[r2SCAN] amorphous In-Ga-Zn oxide (In:Ga:Zn = 1:3:6), Zn atom (bonded to 3 O and 1 H; to 4 O without the defect; 1.75 Å from the defect) at an O vacancy holding one H (charge +1; as H on metal; the missing O was bonded to 1 Ga and 3 Zn; nearest metals Zn at 1.6 Å, Ga at 2.3 Å, Zn at 2.5 Å, Ga at 3.0 Å and Zn at 3.2 Å) (remark: such values missed their lab check; a learned potential made the glass): quadrupole coupling C_Q of ⁶⁷Zn = -14.9 MHz, field-gradient asymmetry η = 0.88
[HSE06] ferroelectric orthorhombic hafnium oxide, Ti_Hf center, charge -1, spin 1/2, about C1 symmetry, nucleus: O with 1 Ti at 2.12 Å and 3 Hf at 2.12 to 2.22 Å, 2.12 Å from the atom with the most spin (remark: the electron may be partly the host's own): principal ¹⁷O hyperfine value (smallest in size) = -0.37 MHz, principal ¹⁷O hyperfine value (middle in size) = 3.80 MHz, principal ¹⁷O hyperfine value (largest in size) = 4.12 MHz, core-polarization part of the isotropic ¹⁷O hyperfine coupling = 0.03 MHz
[r²SCAN+rVV10] hydroxylated α-Al2O3(0001) with a bridging OH density of 15.3 nm⁻², band of the Al-O stretch of O bonded to two Al and Ru (mixed with the bend of CH bonded to two C and Ru; one mode per cell) at the reacting site after the step O-H* + Ru(EtCp)2 → O-Ru(EtCp)* + EtCpH, slab model with a cell area of 1.4 nm² (remark: the product may have lower forms): mean length of the stretching bonds = 1.772 Å, Cartesian force constant between the bond's two atoms (along the bond) = 13.2 eV/Å², share of the named motion in the band = 34 %
[RPBE on rescaled r²SCAN geometries] orthorhombic Cu3Al (#59), freestanding 0.84-nm-thick (100)-oriented thin film, setting with b longer than a, 4-atomic-layer film: density of states at the Fermi level = 0.370 states/(eV atom)
[rev-vdW-DF2] Ru(cyclo[CH2CHCHCHCHCH])* dissociation on Al/Ru-terminated RuAl(110) (yielding Ru* + cyclo[CH2CHCHCHCHCH]*) (remark: this method missed its lab check; an adsorbate's ring lies on the surface, and has nearly left its metal; DFT didn't follow the whole path; further bonds break past the saddle): activation barrier from the adsorbed reactant = 1.27 eV
[HSE06 on r²SCAN geometries] SiC (F-43m), V on Si's site at the Si core of the 30° Shockley partial, Burgers vector 1/6⟨112⟩, line along ⟨110⟩, glide plane (111), core structure: glide set, with its core atoms paired along the line, one defect per 12.3 Å of line (remark: the same calculation in r2SCAN missed its lab check in Si): binding energy to the dislocation (positive if they attract, Fermi level at mid-gap, charge 0 at the core and +1 in the bulk) = 0.61 eV, binding energy to the dislocation (positive if they attract, charge +1) = 0.40 eV, binding energy to the dislocation (positive if they attract, charge 0) = 0.66 eV
[BEEF-vdW on rescaled rev-vdW-DF2 geometries] substitutional Pt at the Ti site 0.8 Å below the Si/Ti-terminated TiSi(210) surface, axes labelled so that b < c < a (remark: the same calculation in rev-vdW-DF2 missed its lab check on pure metals): substitution energy (Pt taken from solid Pt, Ti returned to solid Ti) = 0.62 eV, segregation energy (from the like site 5.1 Å deep, negative if this site is favored) = -1.11 eV
[RPBE//r²SCAN+rVV10] N/Al(100) with 9.4 N atoms nm⁻² adsorbed on the originally clean surface, reaction N(g) → N(surface), in-plane supercell area: 1.27 nm2 (remark: r2SCAN+rVV10 missed its lab check; a rebuilt layer, which a real surface needn't reach): mean reaction energy (from zero up to this coverage) = -6.52 eV